First-principles data

- otherwise H-covered Si(001)-2×1, reaction SiH2CH3* + H* → SiH2* + CH4(g) (elimination from an adsorbed fragment; the group's CH3 leaves with the other site's H) at neighbouring atoms of two dimers in one row (Ge-SiH2CH3 and Ge-H), 2.36 nm² cell: transition-state theory on ωB97M-V//r²SCAN+rVV10 (remark: not checked against measurements) log10[k(400 °C)/s⁻¹] -7.7, log10[k(600 °C)/s⁻¹] -3.0, log10[k(800 °C)/s⁻¹] -0.1, log10[k(1000 °C)/s⁻¹] 2.0